DFT results

Crystal, Space group, Case, Functional, Remark, Result
Sr₂AgAuO₄, "C2/m, No. 12", n-type carriers, HSE06 with spin–orbit coupling, -, Seebeck coefficient at 300 K (doping 1e+18 per cm³) -613 μV/K; Seebeck coefficient at 300 K (doping 1e+19 per cm³) -415 μV/K; Seebeck coefficient at 300 K (doping 1e+20 per cm³) -221 μV/K; Seebeck coefficient at 300 K (doping 1e+21 per cm³) -65 μV/K
TiSn₉O₂₀, "C2/m, No. 12", n-type carriers, r2SCAN with spin–orbit coupling, -, Seebeck coefficient at 300 K (doping 1e+18 per cm³) -324 μV/K; Seebeck coefficient at 300 K (doping 1e+19 per cm³) -144 μV/K; Seebeck coefficient at 300 K (doping 1e+20 per cm³) -39 μV/K
BeGeSb₂, "I-42d, No. 122", free holes, HSE06 with spin–orbit coupling, -, Seebeck coefficient at 300 K (doping 1e+18 per cm³) 375 μV/K; Seebeck coefficient at 300 K (doping 1e+19 per cm³) 196 μV/K; Seebeck coefficient at 300 K (doping 1e+20 per cm³) 66 μV/K
Rb₃(B₁₂H₁₂)Br, "R-3m, No. 166", n-type carriers, HSE06 with spin–orbit coupling, -, Seebeck coefficient at 300 K (doping 1e+18 per cm³) -384 μV/K; Seebeck coefficient at 300 K (doping 1e+19 per cm³) -195 μV/K; Seebeck coefficient at 300 K (doping 1e+20 per cm³) -59 μV/K
Lu₃TaO₇, "P-1, No. 2", n-type carriers, r2SCAN with spin–orbit coupling, -, Seebeck coefficient at 300 K (doping 1e+18 per cm³) -654 μV/K; Seebeck coefficient at 300 K (doping 1e+19 per cm³) -455 μV/K; Seebeck coefficient at 300 K (doping 1e+20 per cm³) -258 μV/K; Seebeck coefficient at 300 K (doping 1e+21 per cm³) -78 μV/K
In₃GaN₄, "Cm, No. 8", free holes, HSE06 with spin–orbit coupling, -, Seebeck coefficient at 300 K (doping 1e+18 per cm³) 526 μV/K; Seebeck coefficient at 300 K (doping 1e+19 per cm³) 332 μV/K; Seebeck coefficient at 300 K (doping 1e+20 per cm³) 172 μV/K; Seebeck coefficient at 300 K (doping 1e+21 per cm³) 84 μV/K
germanium difluoride (GeF₂), "P2₁2₁2₁, No. 19", free holes, r2SCAN with spin–orbit coupling, -, Seebeck coefficient at 300 K (doping 1e+18 per cm³) 609 μV/K; Seebeck coefficient at 300 K (doping 1e+19 per cm³) 411 μV/K; Seebeck coefficient at 300 K (doping 1e+20 per cm³) 221 μV/K; Seebeck coefficient at 300 K (doping 1e+21 per cm³) 79 μV/K
Li2ZnSn, Fm-3m, electrons, r2SCAN with spin–orbit coupling, "The undoped crystal's own electrons and holes change the coefficient by 10 μV/K or more up to 10²¹ per cm³ at 300 K, up to 10²¹ at 600 K and up to 10²¹ at 900 K, and the second set's often at heavier doping and lower temperature too. Those values, of which some even have their sign reversed, hang on the overlap, and on giving electrons and holes the same relaxation time. r2SCAN can close a real gap. HSE06 gives these bands no gap", Seebeck coefficient at 300 K (doping 1e+18 per cm³) 2 μV/K; Seebeck coefficient at 300 K (doping 1e+19 per cm³) 2 μV/K; Seebeck coefficient at 300 K (doping 1e+20 per cm³) 2 μV/K; Seebeck coefficient at 300 K (doping 1e+21 per cm³) 2 μV/K